Calculated properties

PBEsol gives rhombohedral CaTiTa3V2Co2Ru4Sb7 (space group R3m, No. 160) a mean atomic volume of 19 Å3/atom.
r²SCAN predicts that a tetragonal TlNi4O8(120) slab (space group I4/m, No. 87) has a surface energy σ of 1.3 J m-2.